With derived from HSE06, and from the study of self-trapping (r²SCAN, with the carrier's self-interaction removed), with any spin-orbit correction, we obtain for Zn3Mo2O9 [P21/m] a calculated E_g (incl. any SOC shift) − STH level depth of 3.57 eV.
Calculations on Ag7BeZnIn23As16Se16 [P1] with HSEsol yield a ΔH_f of -0.4 eV per atom.
With the study of doping limits (r²SCAN+rVV10, against HSE06's band edges), we obtain for CaPbN2 [R-3m] a p-type dopability limit above the valence band edge of 0.83 eV and an E_CBM − E_pin for n-type doping of 0.35 eV.
With r²SCAN+U, we obtain for CrMoO4 [Cmmm] a magnetic moment per atom of 0.7 μ_B/atom.
With r2SCAN, we obtain for CaTa2Re2Ru45Os6 [P-6m2] a volume per atom of 14 Å3/atom.
With r²SCAN+rVV10, we obtain for GaAl6Sb7 [P63] a magnetic moment per atom of 0.0 μ_B/atom.
With r2SCAN, we obtain for Cu3ScAl2O6 [P6_3/mcm] a ΔH_f of -2.4 eV per atom.
Calculations on the (001) surface plane of CsSi3BP4 [P1] with band alignment in G0W0 (on r²SCAN's bands) yield an E_vac − E_VBM at the G0W0 level of 2.27 eV and a depth of the G0W0 conduction band minimum below the vacuum level at the most stable surface of -0.16 eV.